Q: What does rev-vdW-DF2 give for tetragonal Mn₂CoZn [P4mm] (+1.5% (100) biaxial strain, out-of-plane dimension fixed)?
A: The magnetic moment is 1.73 μB/atom.

Q: What does HSE give for monoclinic Ca₅VO₆ [C2/m] (uniaxially strained by +2% along [010], zero transverse strain) (remark: not the ground state)?
A: The magnetic moment is 0.25 μB/atom.

Q: What does GGA-PBEsol give for tetragonal GdSnO [P4/nmm]?
A: The magnetic moment is 2.33 μB/atom.

Task: estimate the GGA-PBEsol result for LuScCu4O8 [I-4].
Answer: magnetic moment 0.12 μB/atom

Q: What does r²SCAN give for orthorhombic MnAlIn [Imma] (remark: not the ground state)?
A: The magnetic moment is 0.96 μB/atom.

Q: What does vdW-DF-cx give for rhombohedral MnS₂ [R3̄m]?
A: The magnetic moment is 0.90 μB/atom.

Task: estimate the AM05 result for cubic CoMn₇ [Fm3̄m] (at the lattice parameters of CoNi₇).
Answer: magnetic moment 0.07 μB/atom

Q: What does SCAN+rVV10 give for trigonal SrCoO₂ [P3₁21]?
A: The magnetic moment is 0.75 μB/atom.

Task: estimate the DFT-LDA result for triclinic Mn₂AsPSe₈ [P1̄].
Answer: magnetic moment 0.38 μB/atom

Task: estimate the HSE result for tetragonal Fe₃N₂ [I4/mmm] (-0.75% strain applied along the [100] axis) (remark: not the ground state).
Answer: magnetic moment 0.00 μB/atom

Q: What does SOGGA11 give for tetragonal CaMo₂O₄ [I4₁/amd] (+2.4% strain applied along the [100] axis)?
A: The magnetic moment is 0.00 μB/atom.

Q: What does r2SCAN+SOC give for Pt7Ni [Fm-3m] (remark: doubtful)?
A: The magnetic moment is 0.32 μB/atom.

Task: estimate the r2SCAN+rVV10 result for cubic TaTiFe₄ [F4̄3m] (at the lattice parameters of HfTiFe₄) (remark: doubtful).
Answer: magnetic moment 1.23 μB/atom

Q: What does r²SCAN give for trigonal Cu₃AlNi₂ [P3m1] (remark: doubtful)?
A: The magnetic moment is 0.11 μB/atom.

Q: What does PBEsol+SOC give for tetragonal ErRh₂PtB [P4/mmm]?
A: The magnetic moment is 0.54 μB/atom.

Task: estimate the HSE result for hexagonal BaNi₃Ag₂ [P6/mmm] (at the lattice parameters of BaPt₃Ag₂).
Answer: magnetic moment 0.32 μB/atom

Task: estimate the r²SCAN result for L12 Ni₃Al (ε_biax = +0.8% in the (001) plane).
Answer: magnetic moment 0.22 μB/atom
As measured, unstrained Ni3Al (Pm-3m) has a saturation moment per atom of 0.0563 μB (magnetization measurement).

Task: estimate the HSE result for cubic NbCo₂Zn [Fm3̄m] (ε_biax = +2.4% in the (001) plane).
Answer: magnetic moment 0.79 μB/atom

Task: estimate the PBEsol+SOC result for cubic FeIn [Pm3̄m].
Answer: magnetic moment 1.07 μB/atom

Q: What does HSE give for CsErS2 [R-3m] (-2.4% biaxial strain in the (0001) plane)?
A: The magnetic moment is 0.75 μB/atom.

Q: What does TM give for rhombohedral VS₂ [R3̄m] (at the lattice parameters of TaS₂)?
A: The magnetic moment is 0.33 μB/atom.

Q: What does DFT-LDA give for β-TiBr₃ (under 3 GPa)?
A: The magnetic moment is 0.00 μB/atom.

Task: estimate the PBEsol+SOC result for monoclinic CuBi₂CrO₆ [C2/m].
Answer: magnetic moment 0.24 μB/atom

Q: What does PBEsol+SOC give for cubic NbRhCo₄ [F4̄3m]?
A: The magnetic moment is 0.97 μB/atom.

Q: What does r²SCAN give for orthorhombic MnCoPtNi [Pmmm]?
A: The magnetic moment is 1.72 μB/atom.

Task: estimate the AM05 result for hexagonal TiAs [P6̄m2] (-3% (0001) biaxial strain, out-of-plane dimension fixed).
Answer: magnetic moment 0.28 μB/atom

Q: What does HSE give for V4SnTe8 [F-43m]?
A: The magnetic moment is 0.61 μB/atom.

Q: What does TM give for MnMoS4 [P2/m]?
A: The magnetic moment is 0.61 μB/atom.

Task: estimate the PBEsol+SOC result for orthorhombic FeSbS [Pmn2₁].
Answer: magnetic moment 0.19 μB/atom

Task: estimate the HSE result for MgMn3STe3 [Amm2] (remark: not the ground state).
Answer: magnetic moment 1.88 μB/atom

Task: estimate the HSE result for tetragonal RhNi₂Ag₃ [P4/mmm] (at the lattice parameters of RhNi₂Zn₃).
Answer: magnetic moment 0.37 μB/atom

Q: What does GGA-PBEsol give for RuCo2Ag [P3m1] (at 9 GPa)?
A: The magnetic moment is 0.70 μB/atom.